DFT results

compound	symmetry	functional	result
Sc5InN6	P-3m1	PET-OMAD-S (machine-learned potential)	shear modulus (Hill average) 133.8 GPa; Young's modulus (Hill average) 327.0 GPa; elastic constant C11 397.9 GPa; elastic constant C12 102.0 GPa; elastic constant C13 95.51 GPa; elastic constant C33 383.8 GPa
TaRhNi4	F-43m	SevenNet-0 (machine-learned potential)	shear modulus (Hill average) 63.89 GPa; Young's modulus (Hill average) 175.2 GPa; elastic constant C11 291.5 GPa; elastic constant C12 193.3 GPa; elastic constant C44 76.24 GPa; Poisson's ratio (Hill average) 0.371
Na2YBiTe2Se2	P2/m	PET-MAD-S 1.6 (machine-learned potential)	shear modulus (Hill average) 20.66 GPa; Young's modulus (Hill average) 51.13 GPa; highest zone-centre vibration of the computed cell 185.0 cm⁻¹; energy of mixing from Na2YBiSe4 and Na2YBiTe4 in the P2/m structure 18.00 meV/atom; Poisson's ratio (Hill average) 0.237; longitudinal speed of sound in a polycrystal 3.364 km/s
HgInPSe	R3m	PBEsol	shear modulus (Hill average) 22.31 GPa; Young's modulus (Hill average) 59.39 GPa; elastic constant C11 91.25 GPa; elastic constant C12 39.72 GPa; elastic constant C13 39.36 GPa; elastic constant C33 109.2 GPa
InAl2GaN2Sb2	Pm	PET-OMAD-S (machine-learned potential)	shear modulus (Hill average) 32.85 GPa; Young's modulus (Hill average) 86.90 GPa; Poisson's ratio (Hill average) 0.323; longitudinal speed of sound in a polycrystal 4.799 km/s; transverse speed of sound in a polycrystal 2.456 km/s; elastic Debye temperature 304.7 K
Sr2PdPtCd6	Amm2	PBEsol	shear modulus (Hill average) 18.24 GPa; Young's modulus (Hill average) 49.40 GPa; Poisson's ratio (Hill average) 0.354; longitudinal speed of sound in a polycrystal 3.174 km/s; transverse speed of sound in a polycrystal 1.508 km/s; elastic Debye temperature 175.5 K
Ag2PbGeS2Se2	C2	PET-MAD-S 1.6 (machine-learned potential)	shear modulus (Hill average) 12.07 GPa; Young's modulus (Hill average) 32.33 GPa; Poisson's ratio (Hill average) 0.339; longitudinal speed of sound in a polycrystal 2.860 km/s; transverse speed of sound in a polycrystal 1.410 km/s; elastic Debye temperature 162.2 K
LiSeSbS	Pm	rev-vdW-DF2	shear modulus (Hill average) 15.40 GPa; Young's modulus (Hill average) 39.76 GPa; Poisson's ratio (Hill average) 0.291; longitudinal speed of sound in a polycrystal 3.526 km/s; transverse speed of sound in a polycrystal 1.914 km/s; elastic Debye temperature 221.4 K